{"compound": "reactant complex of the gas-phase ligand exchange Cu(acac)2 + SiCl4 → Cu(acac)Cl + SiCl3OC(CH3)(CHC(CH3)(O))", "system": "doublet; acac: acetylacetonate", "method": "ωB97X-D3(BJ)", "distance between the Cu and O atoms whose bond is broken in the reaction [Å]": 1.92, "Mayer bond index of the Cu-O bond that the reaction cleaves": 1.15, "distance between the Si and Cl atoms whose bond is broken in the reaction [Å]": 2.02, "Mayer bond index of the Si-Cl bond that the reaction cleaves": 1.22, "Cu–Cl separation for the bond created by the reaction [Å]": 3.03, "Mayer bond order (MBO) of the Cu–Cl bond created during the reaction": 0.05}